DFT results

Task: estimate the HSE06 on r²SCAN geometries result for an O atom (neighbours Ga at 1.85 Å (which has 4 O), Ga at 1.89 Å (4 O), In at 2.03 Å (4 O); 2.65 Å from the defect) at an O vacancy (charge +1; the missing O was bonded to 1 In and 2 Ga; nearest metals Ga at 2.2 Å, In at 2.3 Å, Ga at 2.9 Å, In at 2.9 Å and Zn at 3.6 Å) in glassy InGaZnO4 (remark: not checked against measurements; a learned potential made the glass; this form is never the stable one in HSE06).
Answer: ¹⁷O isotropic hyperfine coupling constant -86.0 MHz, smallest-magnitude principal value of the ¹⁷O hyperfine tensor -76.0 MHz, ¹⁷O hyperfine coupling A_yy (intermediate-magnitude principal value) -76.0 MHz and ¹⁷O hyperfine tensor eigenvalue of greatest magnitude -107 MHz